HSE06 predicts that a sulfur atom occupying an oxygen lattice site adjacent to a sulfur atom occupying an oxygen lattice site (S_{O}–S_{O}) in monoclinic hafnium dioxide (#14) (charge +1, spin 1/2, on the O site with 3 Hf at a mean 2.08 Å and the O site with 3 Hf at a mean 2.08 Å, about C1 symmetry, nucleus: Hf with 6 O at 2.04 to 2.25 Å and 1 S at 2.55 Å, 5.09 Å from the atom with the most spin) (remark: this charge is never the stable one; the isotropic part lacks core polarization) has a ¹⁷⁷Hf principal hyperfine coupling constant (smallest in magnitude) of 79.2 MHz, an intermediate-magnitude principal value of the ¹⁷⁷Hf hyperfine tensor of 80.4 MHz and a largest-magnitude principal value of the ¹⁷⁷Hf hyperfine tensor of 109 MHz.

HSE06 gives an yttrium atom occupying a hafnium lattice site adjacent to interstitial hydrogen (Y_{Hf}–H_{i}) in hafnium zirconate (#7) (polar orthorhombic phase, Hf and Zr in alternate (001) planes, charge -1, spin 1/2, about C1 symmetry, nucleus: Hf with 7 O at 2.06 to 2.20 Å, 3.38 Å from the atom with the most spin) (remark: hardly checked against measurements for such a metal; this charge is never the stable one; the isotropic part lacks core polarization) a ¹⁷⁷Hf principal hyperfine coupling constant (smallest in magnitude) of -2.84 MHz, an intermediate-magnitude principal value of the ¹⁷⁷Hf hyperfine tensor of -6.66 MHz and a largest-magnitude principal value of the ¹⁷⁷Hf hyperfine tensor of -7.98 MHz.